1T-HfTe2 [P-3m1] by r²SCAN → mass density 7.38 g/cm3, cohesive energy of the solid 4.63 eV/atom, electronic DOS g(EF) 0.076 per eV per atom
ReIrGa2 [Fm-3m] by r²SCAN → mass density 15.35 g/cm3, formation energy with respect to competing phases 369 meV atom⁻¹, cohesive energy of the solid 5.09 eV/atom, electronic DOS g(EF) 0.92 per eV per atom
Cu7Sb [P21/m] by r²SCAN → mass density 9.09 g/cm3, formation energy with respect to competing phases 69 meV atom⁻¹, cohesive energy of the solid 3.66 eV/atom, electronic DOS g(EF) 0.29 per eV per atom
Y20Si11Bi [Amm2] by r²SCAN → mass density 4.75 g/cm3, formation energy with respect to competing phases 6 meV atom⁻¹, cohesive energy of the solid 5.04 eV/atom, electronic DOS g(EF) 0.52 per eV per atom